Computed values

Gd2TiO5 in Pnma | DFT (r2SCAN) (remark: the magnetic order is undecided) | net magnetization 0.0 μB per atom
CoAl5(BO3)6 in P321, No. 150 | DFT (r2SCAN) | net magnetization 0.0 μB per atom
InTa7O19 in P-6c2, No. 188 | hybrid DFT (HSE06) | net magnetization 0.0 μB per atom
VO2 in P4/nmm, No. 129 | r2SCAN+D4 | net magnetization 0.0 μB per atom
Hf2OS3 in Pnma, No. 62 | r2SCAN+rVV10 | net magnetization 0.0 μB per atom
LiAlO2 in I-42d, No. 122 | DFT (r2SCAN) | net magnetization 0.0 μB per atom
PbSbSeSF in C2/m, No. 12 | r2SCAN+rVV10 | net magnetization 0.0 μB per atom
cubic perovskite YRh3B | r2SCAN+rVV10 (remark: the magnetic order is undecided) | net magnetization 0.1 μB per atom
In2S3 in P3_112, No. 151 | DFT (r2SCAN) | net magnetization 0.0 μB per atom
Ta2W3Sb2 in I4/mmm | DFT (r2SCAN) | net magnetization 0.0 μB per atom
rhombohedral GaF3 | DFT (r2SCAN) | net magnetization 0.0 μB per atom
Li3InP2 in I-42d, No. 122 | hybrid DFT (HSE06) | net magnetization 0.0 μB per atom
MgTi2Ta2O10 in P4_2/mnm, No. 136 | hybrid DFT (HSE06) | net magnetization 0.0 μB per atom
Cs4Ba3Bi(CO3)4SeF3 in Pm | rev-vdW-DF2 | net magnetization 0.0 μB per atom
MgAl2S4 in R-3m, No. 166 | rev-vdW-DF2 | net magnetization 0.0 μB per atom
Zr2O3S in P4/nmm, No. 129 | r2SCAN+rVV10 | net magnetization 0.0 μB per atom